DFT (r2SCAN) gives stannite ZnAg<sub>2</sub>SnTe<sub>4</sub> a ΔH<sub>f</sub> of -0.25 eV atom⁻¹. RPA@r2SCAN gives ordered Sn<sub>0.5</sub>Si<sub>0.5</sub>O<sub>2</sub> (No. 82) a ΔH<sub>f</sub> of -2.25 eV atom⁻¹. RPA@r2SCAN gives Zn<sub>2</sub>CdTeO<sub>6</sub> (No. 146) a ΔH<sub>f</sub> of -1.46 eV atom⁻¹. vdW-DF-cx gives ordered Cs<sub>2</sub>Te<sub>0.5</sub>Se<sub>0.5</sub>S<sub>2</sub> (No. 8) a ΔH<sub>f</sub> of -0.98 eV atom⁻¹. hybrid DFT (HSE06) gives Mg5CdTe6 (Pm) a ΔH<sub>f</sub> of -0.97 eV atom⁻¹. DFT (r2SCAN) predicts that KAgTe (No. 194) has a ΔH<sub>f</sub> of -0.77 eV atom⁻¹. rVV10 gives Ca<sub>3</sub>PbTe<sub>2</sub>Br<sub>4</sub> (No. 6) a ΔH<sub>f</sub> of -1.76 eV atom⁻¹. PET-OMAD-S (machine-learned potential) gives Sr<sub>2</sub>BaPbTe<sub>4</sub> (No. 10) a ΔH<sub>f</sub> of -1.37 eV atom⁻¹. DFT (PBEsol) gives Ti3Ag2NiGaAl2 (Amm2) a ΔH<sub>f</sub> of -0.31 eV atom⁻¹. hybrid DFT (HSE06) gives Zr<sub>2</sub>Zn<sub>3</sub>Ga (No. 25) a ΔH<sub>f</sub> of -0.44 eV atom⁻¹. DFT (LDA) predicts that In2Al2As3Sb (Pmm2) (remark: doubtful: it includes the strain energy of another functional's geometry) has a ΔH<sub>f</sub> of -0.25 eV atom⁻¹. PET-MAD-S 1.6 (machine-learned potential) gives Cd<sub>2</sub>Zn<sub>4</sub>Se<sub>4</sub>STe (No. 1) a ΔH<sub>f</sub> of -0.80 eV atom⁻¹. DFT (r2SCAN) gives Ga<sub>3</sub>AlPBi<sub>3</sub> (No. 25) a ΔH<sub>f</sub> of -0.11 eV atom⁻¹. r2SCAN+rVV10 gives WRuNi<sub>2</sub> (No. 139) a ΔH<sub>f</sub> of 0.01 eV atom⁻¹. DFT (r2SCAN) gives Ca<sub>2</sub>SrBr<sub>6</sub> (No. 189) a ΔH<sub>f</sub> of -2.38 eV atom⁻¹. RPA@r2SCAN gives Li2CN2 (R-3m) a ΔH<sub>f</sub> of -0.68 eV atom⁻¹.